Computed values

reaction Mo((CH3)3CN)2(N(CH3)2)2(g) + 12 O2(g) → Mo(s) + 12 CO2(g) + 15 H2(g) + 2 N2(g) by ωB97M(2) with measured sublimation enthalpies (remark: the same calculation in ωB97M-V missed its lab check) → change in enthalpy on reaction, ΔH, at 298 K -46.62 eV
reaction Cu(hfac)2(g) + 11 H2O2(g) → Cu(s) + 10 CO2(g) + 6 H2O(g) + 12 HF(g), hfac: hexafluoroacetylacetonate by ωB97M(2) with measured sublimation enthalpies (remark: the same calculation in ωB97M-V missed its lab check) → change in enthalpy on reaction, ΔH, at 298 K -41.83 eV
reaction 6 AlH3(N(CH3)3)(g) + 2 WOF4(g) → W(s) + WO2F2(g) + 6 AlF(g) + 6 N(CH3)3(g) + 9 H2(g) by ωB97M-V with measured sublimation enthalpies (remark: this method missed its lab check) → change in enthalpy on reaction, ΔH, at 298 K 3.42 eV
reaction Ni(Me-amd)2(g) + 4 O2(g) → Ni(s) + 4 CO2(g) + 4 HCN(g) + 7 H2(g), Me-amd: N,N'-dimethylacetamidinate by CCSD(T) with measured sublimation enthalpies → change in enthalpy on reaction, ΔH, at 298 K -11.97 eV